Computed values

DD-PBE0 on HSE06 geometries gives a nearest-neighbor C_i–F_i pair in Si (charge 0, spin 1/2, about Cs symmetry, nucleus: Si with 1 C at 1.85 Å and 3 Si at 2.34 to 2.46 Å, 1.85 Å from the atom with the most spin) (remark: sensitive to the k-mesh) a site spin magnetisation (Voronoi-cell integration) of 0.014 electrons.